Zn6S2Se3Te in P3m1, No. 156, +4.5% shear strain between [0001] and [1-100]; DFT-PBEsol (remark: doubtful: the gap is so narrow that the bands may be inverted); direction-averaged hole mass mh (harmonic mean): 0.268 m0
CaZn2S2Se in Imm2, No. 44; HSE06@PBE; computed E_gap: 2.88 eV